1. Ag4Sn (space group C2/m, monoclinic), under biaxial strain of +3.6% in the (100) plane: GAM average DOS within approximately ±0.2 eV of the Fermi level 0.286 states/eV per atom
2. Ti2CoMg (space group F-43m), on the lattice of Mn2CoMg: PBEsol average DOS within approximately ±0.2 eV of the Fermi level 1.085 states/eV per atom, mean Fermi velocity ⟨v_F⟩ 1.997 10⁵ m/s, near-E_F spin polarization 71.30 %, maximum local spin moment 0.738 μB
3. YAgAl (space group Imm2, orthorhombic): HSE06 average DOS within approximately ±0.2 eV of the Fermi level 0.360 states/eV per atom, G_VRH 46.93 GPa, Young's modulus (Voigt–Reuss–Hill average) 117.1 GPa, VRH Poisson's ratio 0.247, polycrystalline longitudinal elastic wave velocity v_l 4.950 km/s, v_t (polycrystal) 2.867 km/s
4. Zr5Au3 (space group P4/mmm, tetragonal): LDA average DOS within approximately ±0.2 eV of the Fermi level 0.767 states/eV per atom
5. MoCo5Si4 (space group P4/mmm, tetragonal): r2SCAN average DOS within approximately ±0.2 eV of the Fermi level 0.297 states/eV per atom, near-E_F spin polarization 47.05 %, maximum local spin moment 0.904 μB
6. MnFe3PtNi3 (space group P-4m2, tetragonal): r2SCAN average DOS within approximately ±0.2 eV of the Fermi level 0.606 states/eV per atom, near-E_F spin polarization 27.96 %, maximum local spin moment 3.646 μB
7. niobium carbide (NbC) (space group P-6m2, hexagonal), uniaxial strain ε = +0.8% along [0001]: PBEsol+SOC average DOS within approximately ±0.2 eV of the Fermi level 0.844 states/eV per atom, mean Fermi velocity ⟨v_F⟩ 3.563 10⁵ m/s
8. Ta2Nb2CN3 (space group Cm, monoclinic): LDA average DOS within approximately ±0.2 eV of the Fermi level 0.327 states/eV per atom
9. Mn2CoPt2Pd3 (space group Amm2, orthorhombic), at a pressure of 10 GPa: r2SCAN average DOS within approximately ±0.2 eV of the Fermi level 0.476 states/eV per atom, near-E_F spin polarization -14.71 %, maximum local spin moment 3.885 μB
10. Ir5CoNi2 (space group I4/mmm, tetragonal): SOGGA average DOS within approximately ±0.2 eV of the Fermi level 1.598 states/eV per atom, near-E_F spin polarization -3.90 %, maximum local spin moment 1.173 μB
11. CrPt4Ag3 (space group I4/mmm, tetragonal): PBEsol average DOS within approximately ±0.2 eV of the Fermi level 0.640 states/eV per atom, near-E_F spin polarization 19.99 %, maximum local spin moment 2.696 μB
12. delta-AuSn (space group P63/mmc), +1.5% uniaxial strain along [0001]: AM05 average DOS within approximately ±0.2 eV of the Fermi level 0.335 states/eV per atom, mean Fermi velocity ⟨v_F⟩ 11.64 10⁵ m/s